Computed values

cubic ScAgZnAl (110) in F-43m, 4.5 Å slab | DFT-PBEsol | surface energy γ: 1.3 J/m²
trigonal RbLiGeF6 (11-20) in P312, 10.4 Å slab | PBEsol+D3 (remark: doubtful: it includes the strain energy of another functional's geometry) | surface energy γ: 0.7 J/m²
hexagonal Sc4InGaN2 (11-20) in P-6m2, 4.8 Å slab | DFT (LDA) (remark: doubtful: it includes the strain energy of another functional's geometry) | surface energy γ: 1.8 J/m²
tetragonal Ba2SrMg (110) in P4/mmm, 15.3 Å slab | DFT-r2SCAN | surface energy γ: 0.4 J/m²
tetragonal Ta5Mn4Rh (110) in P4/mmm, 8.5 Å slab | HSE12s (remark: doubtful: it includes the strain energy of another functional's geometry) | surface energy γ: 3.3 J/m²
RbAu2AsS4 in I222, (010) surface, 11.8 Å film | PET-OMAD-S+D3(BJ) (machine-learned potential) | surface energy γ: 0.3 J/m²
orthorhombic CdZnTe2 (110) in Pmc21, 7.7 Å slab | DFT-r2SCAN | surface energy γ: 0.2 J/m²
trigonal thallium hexafluorogermanate (Tl2GeF6) in P-3m1, (11-20) surface plane, 11.6 Å slab | PET-OMat-S (machine-learned potential) | surface energy γ: 0.2 J/m²